DFT results

Within r2SCAN meta-GGA, hexagonal Ta3SiC2 (space group P63/mmc) is found to have a calculated density of 12.87 g/cc, a formation energy with respect to competing phases of 77 meV per atom, a cohesive energy of 7.87 eV atom⁻¹ and an electronic density of states at the Fermi level N(E_F) of 0.47 per eV per atom.
tetragonal Sc16AgAl47 intermetallic (space group I4/mmm) was studied in r2SCAN meta-GGA, where its calculated density equals 3.18 g/cc, its formation energy with respect to competing phases equals -3 meV per atom, its cohesive energy equals 4.17 eV atom⁻¹ and its electronic density of states at the Fermi level N(E_F) equals 0.30 per eV per atom.
Within RPBE, a (110)-oriented surface of cubic FeGa4 intermetallic (space group Im-3m) is found to have an energy of nitrogen adsorption with the revised Perdew–Burke–Ernzerhof (RPBE) functional of 0.63 eV.
tetragonal praseodymium beryllium antimonide Pr2BeSb4 (space group P-4m2) was studied in r2SCAN+rVV10, where its calculated density equals 6.98 g/cc, its formation energy with respect to competing phases equals -6 meV per atom and its electronic density of states at the Fermi level N(E_F) equals 0.32 per eV per atom.